Computed values

We ran DFT-r2SCAN on K substituting for Sr (11-fold site) in Sr6PtBi2 (space group P-62m) (1 in 18) and found that its lattice constant a is 8.888 Å, its lattice constant c is 4.809 Å, its mean distance from the doped site to its 11 nearest neighbours is 3.834 Å and its change in volume per atom is 0.248 %.

We ran DFT-r2SCAN on Y6MoSb2 (space group No. 189) and found that its lattice constant a is 8.187 Å, its lattice constant c is 4.357 Å, its density is 5.732 g/cm³, its mean distance to the nearest neighbour is 3.100 Å and its shortest distance between two atoms is 2.930 Å.

In experiments on TaS2 (P-3m1), a = 3.36, c = 5.9 Å (1T, 298 K, powder X-ray diffraction). When 1T-TaS2 is calculated with r2SCAN+D3(BJ), the lattice constant a is 3.363 Å and the lattice constant c is 5.924 Å.

When a Ru-on-Rh substitution (11-fold site) in ScRh6P4 (space group No. 174) (1 of 18 replaced) is calculated with DFT-r2SCAN (remark: doubtful: the cells may differ in a second way, such as a distortion that only some of them made, so their differences needn't come from the stated change), the lattice constant a is 6.930 Å, the lattice constant c is 3.692 Å, the mean distance from the doped site to its 11 nearest neighbours is 2.676 Å and the change in volume per atom is -0.127 %.

We ran DFT-HSE06 on a Fe-on-Ge substitution in NaGaGeS4 (space group No. 82) (1 of 4 replaced) and found that its lattice constant a is 6.242 Å, its lattice constant c is 8.697 Å, its mean distance from the doped site to its 4 nearest neighbours is 2.212 Å and its change in volume per atom is -1.648 %.

We ran DFT-r2SCAN on Mg4PbP2As2 (space group No. 123) and found that its lattice constant a is 4.393 Å and its lattice constant c is 11.47 Å.

When O substituting for F (2-fold site) in RbKAlF5 (space group Pmmm) (1 in 20) is calculated with DFT-HSE06, the lattice constant a is 3.755 Å, the lattice constant b is 5.960 Å, the lattice constant c is 6.314 Å, the mean distance from the doped site to its 2 nearest neighbours is 1.906 Å and the change in volume per atom is 0.646 %.

When an I-on-Br substitution in vacancy-ordered double perovskite Cs2TeBr6 (space group No. 225) (1 of 24 replaced) is calculated with DFT-HSE06, the lattice constant a is 11.23 Å, the mean distance from the doped site to its nearest neighbour is 2.901 Å and the change in volume per atom is 1.146 %.

We ran r2SCAN+rVV10 on TaMo2ReSe8 (space group No. 25) and found that its lattice constant a is 3.366 Å, its lattice constant b is 12.71 Å and its lattice constant c is 5.785 Å.

We ran DFT-r2SCAN on a Ru-on-Nb substitution in hexagonal NbB2 (doped with 12.5% ruthenium) and found that its lattice constant a is 3.076 Å, its lattice constant c is 3.363 Å, its mean distance from the doped site to its 12 nearest neighbours is 2.473 Å and its change in volume per atom is -0.054 %.

We ran DFT-r2SCAN on a H-on-O substitution (next to 1 In and 2 Ta) in monoclinic InTaO4 (doped with 6.25% hydrogen) and found that its lattice constant a is 4.879 Å, its lattice constant b is 5.799 Å, its lattice constant c is 5.171 Å, its mean distance from the doped site to its 3 nearest neighbours is 2.096 Å and its change in volume per atom is 0.807 %.

We ran DFT-r2SCAN on Mg2Cd2STe3 (space group C2) and found that its lattice constant a is 12.65 Å, its lattice constant b is 12.64 Å and its lattice constant c is 14.12 Å.

When HfRhAl (space group No. 62) is calculated with DFT-r2SCAN, the lattice constant a is 6.321 Å, the lattice constant b is 4.288 Å, the lattice constant c is 7.456 Å, the density is 10.13 g/cm³, the mean distance to the nearest neighbour is 2.545 Å and the shortest distance between two atoms is 2.523 Å.

We ran DFT-r2SCAN on Sc4As3Te (space group No. 194) and found that its lattice constant a is 3.939 Å and its lattice constant c is 25.80 Å.

We ran DFT-HSE06 on a Se-on-O substitution in hexagonal GeO2 (doped with 16.7% selenium) and found that its lattice constant a is 5.317 Å, its lattice constant c is 5.983 Å, its mean distance from the doped site to its 2 nearest neighbours is 2.309 Å and its change in volume per atom is 20.57 %.

We ran DFT-r2SCAN on a Cd-on-Ga substitution (site 5 of 6) in Ga6AlP5As2 (space group No. 1) (1 of 12 replaced) and found that its lattice constant a is 3.909 Å, its lattice constant b is 6.780 Å, its lattice constant c is 11.80 Å, its mean distance from the doped site to its 4 nearest neighbours is 2.530 Å and its change in volume per atom is 1.439 %.

When a Ga-on-Si substitution in Ta2Ni2GeSi (space group No. 26) (1 of 4 replaced) is calculated with DFT-r2SCAN, the lattice constant a is 3.716 Å, the lattice constant b is 7.104 Å, the lattice constant c is 6.233 Å, the mean distance from the doped site to its 9 nearest neighbours is 2.547 Å and the change in volume per atom is 0.717 %.

When Sn2SiGe3 (space group No. 1) is calculated with DFT-r2SCAN, the lattice constant a is 4.197 Å, the lattice constant b is 7.264 Å and the lattice constant c is 11.08 Å.

We ran DFT-r2SCAN on InAu3Sn (space group No. 59) and found that its lattice constant a is 3.908 Å, its lattice constant b is 5.595 Å, its lattice constant c is 9.769 Å, its density is 12.82 g/cm³, its mean distance to the nearest neighbour is 2.793 Å and its shortest distance between two atoms is 2.775 Å.

We ran DFT-r2SCAN on Sr2In2Bi2As (space group No. 12) and found that its lattice constant a is 12.97 Å, its lattice constant b is 4.316 Å and its lattice constant c is 8.607 Å.

When a Ru-on-Nb substitution in M-YNbO4 (1 of 4 replaced) is calculated with DFT-r2SCAN, the lattice constant a is 7.001 Å, the lattice constant b is 10.99 Å, the lattice constant c is 5.054 Å, the mean distance from the doped site to its 4 nearest neighbours is 1.866 Å and the change in volume per atom is -0.704 %.

When a Sb-on-Bi substitution (site 1 of 2) in Bi3AsS6 (space group No. 36) (doped with 16.7% antimony) is calculated with DFT-HSE06 (remark: doubtful: the cells may differ in a second way, such as a distortion that only some of them made, so their differences needn't come from the stated change), the lattice constant a is 10.89 Å, the lattice constant b is 14.32 Å, the lattice constant c is 6.982 Å, the mean distance from the doped site to its 7 nearest neighbours is 3.010 Å and the change in volume per atom is 2.994 %.

When a Hg-on-Zn substitution (next to 4 S) in Zn4S3Te (space group No. 115) (1 of 16 replaced) is calculated with DFT-r2SCAN, the lattice constant a is 3.981 Å, the lattice constant c is 11.11 Å, the mean distance from the doped site to its 4 nearest neighbours is 2.544 Å and the change in volume per atom is 1.739 %.

We ran DFT-r2SCAN on PbCdSeTe (space group No. 160) and found that its lattice constant a is 4.483 Å and its lattice constant c is 23.11 Å.